DFT results

Calculations on Ni1 Rh1 V6 (Pm3̄) with r²SCAN yield a shortest V–V distance of 2.31 angstrom, a shortest V–Ni bond length of 2.62 angstrom and a shortest V–Rh bond length of 2.63 angstrom.
With r²SCAN, we obtain for ordered ScGa₀.₅Al₀.₅ (P4/mmm) a shortest Sc–Ga bond length of 2.89 angstrom and a shortest Sc–Al bond length of 2.93 angstrom.
Calculations on Ni12 Sn3 Ti1 (P4/mmm) with r²SCAN yield a shortest Ni–Ni distance of 2.51 angstrom, a shortest Ti–Ni bond length of 2.51 angstrom and a shortest Ni–Sn bond length of 2.59 angstrom.
Calculations on Fe1 Ir1 Mg2 P2 (Ibam) with r²SCAN yield a shortest Fe–P bond length of 2.28 angstrom, a shortest Ir–P bond length of 2.45 angstrom and a shortest Mg–P bond length of 2.60 angstrom.
Calculations on Ag1 Hf2 Pd2 (P4/mbm) with r²SCAN yield a shortest Hf–Pd bond length of 2.69 angstrom and a shortest Pd–Ag bond length of 2.94 angstrom.
Calculations on LiNbO3-type PbZnO₃ (R3c) with r²SCAN yield a shortest Zn–O bond length of 2.02 angstrom and a shortest Pb–O bond length of 2.14 angstrom.
Calculations on CaYNi (C2/m) with r²SCAN yield a shortest Ni–Ni distance of 2.48 angstrom, a shortest Y–Ni bond length of 2.76 angstrom and a shortest Ca–Ni bond length of 2.97 angstrom.
Calculations on F8 Hg2 Na1 (C2/m) with r²SCAN+rVV10 yield a shortest Hg–F bond length of 1.96 angstrom and a shortest Na–F bond length of 2.18 angstrom.
With r²SCAN+rVV10, we obtain for AgCuBr4 (C2/c) a shortest Cu–Br bond length of 2.40 angstrom and a shortest Ag–Br bond length of 2.57 angstrom.
Calculations on Se4 Ti2 Zn1 (Fd3̄m) with r²SCAN yield a shortest Zn–Se bond length of 2.43 angstrom and a shortest Ti–Se bond length of 2.61 angstrom.
With r²SCAN+rVV10, we obtain for C10H6Cl2N2O2 (P21/c) a shortest C–H bond length of 1.08 angstrom, a shortest C–N bond length of 1.29 angstrom, a shortest C–O bond length of 1.37 angstrom and a shortest C–Cl bond length of 1.81 angstrom.
With r²SCAN+U, we obtain for F8 Fe5 O4 (Cmmm) a shortest Fe–O bond length of 1.85 angstrom and a shortest Fe–F bond length of 1.91 angstrom.